* reaction N2H4* → 2 NH2* on Ir(211) precovered with 1.6 hfac per nm², 1.82 nm² cell, hfac: hexafluoroacetylacetonate: rev-vdW-DF2 (remark: this method missed its lab check on clean surfaces' barriers; the clean surface's cell may differ in width) energy of the transition state less that on the clean surface, both relative to the gas -0.61 eV
* the reaction (CH3)3CNH2* → CH3C(CH2)(CH3)NH2* + H* on Rh(111) precovered with 1.9 (EtCp) per nm², 1.57 nm² cell: rev-vdW-DF2 (remark: this method missed its lab check on clean surfaces' barriers; the clean surface's cell may differ in width) energy of the transition state less that on the clean surface, both relative to the gas 0.48 eV
* the reaction CH3CH2OH* → CH2CH2OH* + H* on Ru(0001) precovered with 1.3 cod per nm², 1.59 nm² cell, cod: 1,5-cyclooctadiene: r2SCAN+rVV10//rev-vdW-DF2 (remark: the same calculation in rev-vdW-DF2 missed its lab check on clean surfaces' barriers; it binds differently on the clean surface; the clean surface's cell may differ in width) energy of the transition state less that on the clean surface, both relative to the gas 0.27 eV
* dissociation of adsorbed Al(CH3)3 to adsorbed Al(CH3)2 and CH3 on the Mo(321) surface with (CH3)3CN preadsorbed at a coverage of 3.0 nm⁻², in-plane cell area 1.67 nm²: r2SCAN+rVV10//rev-vdW-DF2 (remark: the same calculation in rev-vdW-DF2 missed its lab check on clean surfaces' barriers; the layer has a lower arrangement that the search missed; the layer rearranges into a higher form than its reference, and a lower one may exist; the search may have missed a lower arrangement of the layer; the clean surface's cell may differ in width; the clean surface's value is doubtful) energy of the transition state less that on the clean surface, both relative to the gas 1.57 eV
* decomposition of SiH3N(CH3)2* to SiH2N(CH3)2* + H* over silicon-terminated tetragonal MoSi2(112) with preadsorbed iodine (5.6 atoms/nm²), in-plane cell area 1.24 nm²: RPBE//rev-vdW-DF2 (remark: the surface itself rearranges; the layer rearranges into a higher form than its reference, and a lower one may exist; the search may have missed a lower arrangement of the layer; it binds differently on the clean surface) energy of the transition state less that on the clean surface, both relative to the gas 2.06 eV